{"formula": "V_O with NH added near the interface between amorphous Al2O3 and β-Ga2O3(-201)", "case": "1.1 Å into the a-Al2O3 from interface 1", "xc": "HISS", "remark": "one site in one model; the passivant doesn't stay bonded at the defect; not checked against measurements", "NH binding energy (positive = bound) vs. the free radical, charge state +1 before and after [eV]": 5.40}
{"formula": "otherwise clean germanium (001)-(2×1) surface", "case": "reaction Si2H5* → SiH2* + SiH3* (decomposition of an adsorbed fragment; the group's SiH3 moves to a surface Ge atom that is bonded to its site, and its Si atom bonds to a surface Ge atom that is bonded to its site) at neighbouring atoms of two dimers in one row (Ge-Si2H5 and Ge-H), 2.56 nm² simulation cell", "xc": "r2SCAN+rVV10", "remark": "a state with two lone dangling bonds may have a lower, spin-polarized form", "ΔZPE of reaction [eV]": 0.01}
{"formula": "non-polar orthorhombic HfO2 (space group Pbcn) co-doped with 6.25 cat.% Y and 6.25 cat.% V", "case": "cell and ions relaxed to zero stress, single Hf28Y2V2O64 SQS cell", "xc": "r²SCAN", "remark": "not checked against measurements", "calculated electronic band gap (counting any defect levels) [eV]": 2.5}
{"formula": "MoOCl3(ads) on Mo3Si(110) with Si termination and a precoverage of 17.7 Si/nm²", "case": "periodic surface cell of 1.35 square nanometres", "xc": "rev-vdW-DF2", "remark": "the surface itself rearranges; an adsorbed state may be short-lived; the search may have missed a lower arrangement of the layer", "minimum bond length from adsorbed-species molybdenum to surface silicon [Å]": 2.52, "minimum bond length from adsorbed-species chlorine to surface silicon [Å]": 2.21, "minimum bond length from adsorbed-species oxygen to surface silicon [Å]": 1.73, "r_max(Mo–Cl), adsorbate-internal bonds [Å]": 2.74, "intra-adsorbate Mo–O bond length [Å]": 2.21}
{"formula": "a-Si:H with 10 at.% H (H12Si108 model)", "case": "reaction Si-Si + HCl → Si-Cl + H-Si of one molecule with one Si-Si bond, via the lowest-energy TS located among the bonds studied", "xc": "r2SCAN+rVV10", "remark": "barely checked against measurements; a learned potential made the glass; probably about 0.2 eV too low, to judge by coupled cluster on molecules; the molecule may have easier ways to react; the attacked bond doesn't fully break", "activation energy relative to the molecule's lowest-energy state next to the bond [eV]": 0.11}
{"formula": "the reaction NiF2* → NiF* + F* on Ni/Si-terminated NiSi(010) (axes b < a < c)", "xc": "harmonic transition-state theory on rev-vdW-DF2", "remark": "this method missed its lab check on barriers", "base-10 logarithm of the forward reaction rate constant in s⁻¹ at 200 °C": 11.9, "base-10 logarithm of the forward reaction rate constant in s⁻¹ at 300 °C": 12.0, "base-10 logarithm of the forward reaction rate constant in s⁻¹ at 400 °C": 12.1, "log10(k_rev/s⁻¹) at 300 °C, per site at unit coverages": -1.3}
{"formula": "a Ga dangling bond (backed by two As and one O) near the interface of Al2O3 on Ga-terminated GaAs(001)", "case": "0.8 Å into the GaAs from interface 1, the upper cation-terminated (001) face of GaAs against Al2O3, total charge 0, reaction: among the atoms of Ga-H + HF, a step that breaks Ga-H, Al-O, Al-O, O-Al and F-H and forms Ga-O, O-Al, O-Al, Al-F, Al-F, Al-O, Al-O and H-H", "xc": "RPBE", "remark": "one path at one site in one model; the products have a lower arrangement; not checked against measurements", "FS energy vs. lone neutral passivated center and HF(g) [eV]": 0.21}
{"formula": "CO on fluorinated MgO(111) (13.1 bridging F/nm²)", "case": "associative (non-dissociative) adsorption at 1.09 nm⁻²", "xc": "r2SCAN+rVV10", "remark": "not checked against measurements", "adsorption energy (negative if bound) [eV]": -0.10}
{"formula": "amorphous indium-gallium oxide (1:5 In:Ga)", "case": "O atom (bonded to 1 In and 3 Ga at 1.93 to 2.26 Å), quenched structure 4, no defects", "xc": "r²SCAN", "remark": "such values missed their lab check; a learned potential made the glass", "C_Q(¹⁷O) [MHz]": -1.48, "quadrupolar asymmetry": 0.24}
{"formula": "rutile GeO2", "sg": "P42/mnm", "case": "N on O's site next to Si on Ge's site, charge 0, spin 1/2, about C2v symmetry, nucleus: Si with 5 O at 1.80 to 1.81 Å and 1 N at 1.89 Å, part of the defect, 1.89 Å from the atom with the most spin", "xc": "PBEsol on HSE06 geometries", "spin density integrated over the atom's Voronoi cell [electrons]": -0.007}
{"formula": "Ti–N bond cleavage in Ti(OH)3-NHTi(OH)3 (a cluster model of an oxidized titanium nitride surface) by OH⁻ in aqueous solution", "case": "1 M etchant, +3 explicit H2O, hydrolytic cleavage", "xc": "ωB97M-V/C-PCM//B3LYP-D4", "remark": "this method missed its lab check; the metal has fewer neighbors than in many solids, so may react far more easily than its film; the metal may hold too few waters; ωB97M-V's barriers on metals are below measured ones; forms with a further bridge, which can be much lower, were left out", "overall free-energy barrier ΔG‡ (25 °C, largest climb from the reactants or any earlier minimum) [kJ mol⁻¹]": 10.4, "per-bond log10 TST rate (rate in s⁻¹) for 1 M etchant at T = 25 °C": 11.0}
{"formula": "Y2Si2O7 (amorphous)", "case": "one Ne atom, at one cell's bottleneck, in a ring of 3 Y, 2 Si and 5 O atoms, centred 1.42 Å from the nearest atom of the undisturbed glass, closest contact Ne to O 2.32 Å", "xc": "PBE0-D3(BJ) on r2SCAN+rVV10 geometries", "remark": "not checked against measurements; a learned potential made the glass; bonds of the glass change", "gas permeation barrier, taken as the maximum insertion energy along the easiest path through the glass with respect to the free gas [eV]": 1.46, "E_a for diffusion (highest transition state on the easiest route through the glass vs. the most stable site) [eV]": 1.34}
{"formula": "tantalum trialuminide (TaAl3)", "sg": "I4/mmm", "case": "D022 lattice held at a constant hydrostatic tension of 2 GPa and strained in tension along [001], other stresses relaxed, stress and strain counted from the hydrostatically loaded state", "xc": "GGA-PBEsol", "remark": "not checked against measurements; in r2SCAN an instability sets in before the peak", "theoretical tensile strength, taken at the first true-stress peak [GPa]": 29.3, "engineering tensile strain at peak stress [%]": 25}
{"formula": "metal-ferroelectric-metal stack of (001)-oriented P4mm BaTiO3 and Pt(001) electrodes at zero bias", "case": "25 cation planes thick, BaO-terminated, fcc Pt electrodes strained to the film, abrupt single-domain model", "xc": "r2SCAN+rVV10", "remark": "not checked against measurements", "normal component of the electric field within the film (negative if directed against the polarisation) [MV/cm]": 1.0}
{"formula": "a-In2O3", "case": "In atom (bonded to 6 O; 2.51 Å from the defect) at interstitial H (charge -1; as a hydroxyl; nearest metals In at 2.5 Å, In at 2.6 Å, In at 2.6 Å, In at 2.7 Å and In at 3.0 Å)", "xc": "r²SCAN", "remark": "not checked against measurements; a learned potential made the glass; it may ionize in a larger cell; metals trap two of the electrons, and in HSE06 such forms are almost never as stable as charge +1; includes a lasting rearrangement of the glass; without the cell's charged background, about 0.2 eV higher per unit of positive charge; with the core hole its sign may differ", "ΔE_B(In 1s, initial state) with respect to the pristine-film In average [eV]": 0.09, "In 1s binding energy shift in the initial-state approximation, relative to the same atom without the defect [eV]": 0.27}
{"formula": "SiO2(101) (α-cristobalite, 4.9 single silanols/nm²)", "case": "band of the Si-O stretch of OH bonded to Si (mixed with the bend of OH bonded to Si; motion of the slab's own bonds; the 3rd highest in wavenumber of 3 such; one mode per cell) at the reacting site after the step O-HfBr3* + H → O-HfBr2* + HBr (earlier: HfBr4 binds at O-H and loses Br as HBr), slab model with a cell area of 1.6 nm²", "xc": "GGA-PBEsol", "remark": "the product may have lower forms", "avg. bond length (stretching bonds) [Å]": 1.651}